Calculated properties

Task: estimate the ωB97M-V//r²SCAN+rVV10 result for the reaction Ge-H* + Si2Cl6 → Ge-Si(SiCl3)Cl2* + HCl (ligand exchange on a hydrogen-ended surface; SiCl3 = trichlorosilyl) on Ge(100)-(2×1), with one H on each dimer atom (1.28 nm² cell) (remark: not checked against measurements).
Answer: adsorption energy before reaction (negative if bound) -0.67 eV, reaction energy (from the separated reactants to the separated products) 0.08 eV, reaction energy (from the separated reactants to the separated products, at the best site found) 0.02 eV, reaction energy (from the separated reactants to the adsorbed products, before desorption) -0.06 eV and desorption energy of the gaseous product 0.14 eV

Q: What does rev-vdW-DF2//r²SCAN+rVV10 give for the reaction SiH3Cl(g) → SiH2Cl* + H* (dissociative adsorption) at two top atoms that face each other across a trough (bare Si and bare Si) on hydrogen-passivated silicon (110) surface outside the reaction site (A = 1.25 nm² per surface cell) (remark: not checked against measurements)?
A: The adsorption energy before reaction (negative if bound) is -0.25 eV and the reaction energy (from the separated reactants to the product) is -2.41 eV.

Task: estimate the rev-vdW-DF2//r²SCAN+rVV10 result for the reaction O-As(NMe2)2* + H2O → O-As(NMe2)(OH)* + HNMe2 (co-reactant's ligand exchange; following O-H* + As(NMe2)3 → O-As(NMe2)2* + HNMe2; the grafted As is bonded to one O of the surface) on (101) face of α-cristobalite (SiO₂) bearing 4.9 single silanols (≡Si–OH) per square nanometre (in-plane supercell area of 1.63 nm²) (remark: not checked against measurements).
Answer: adsorption energy before reaction (negative if bound) -0.74 eV, reaction energy (from the separated reactants to the separated products) 0.13 eV, reaction energy (from the separated reactants to the separated products, at the best site found) -0.20 eV and reaction energy (from the separated reactants to the adsorbed products, before desorption) 0.22 eV

Q: What does rev-vdW-DF2//r²SCAN+rVV10 give for the reaction TiCl4 → TiCl3* + Cl* (dissociative adsorption) on clean monoclinic HfO₂(-111) (in-plane supercell area of 1.31 nm²) (remark: not checked against measurements)?
A: The adsorption energy before reaction (negative if bound) is -2.66 eV, the reaction energy (from the separated reactants to the product) is -2.55 eV and the reaction energy (from the separated reactants to the product, at the best site found) is -2.66 eV.

Q: What does HSE06-D3(BJ)//r²SCAN+rVV10 give for the etch step (*N)2SiF2 + HCl(g) → (*N)SiClF2 + *NH (HCl breaking the Si-N back bond; once the site has reacted with 1 HF; the site also has a dative bond to *NH2) on β-Si₃N₄(0001) surface with 6.0 F atoms and 6.0 NH groups per nm² (simulation cell of 1.50 nm²) (remark: not checked against measurements)?
A: The adsorption energy before reaction (negative if bound) is -0.35 eV.

Q: What does HSE06-D3(BJ)//r²SCAN+rVV10 give for the reaction O-AlH2(NEtMe2)* + H2O → O-AlH(OH)(NEtMe2)* + H2 (co-reactant's ligand exchange; following O-H* + AlH3(NEtMe2) → O-AlH2(NEtMe2)* + H2; the grafted Al is bonded to one O and one OH of the surface) on α-phase Al₂O₃(0001) surface after hydroxylation, with an areal density of bridging OH of 15.3 nm⁻² (A = 1.37 nm² per surface cell) (remark: not checked against measurements)?
A: The adsorption energy before reaction (negative if bound) is -0.66 eV.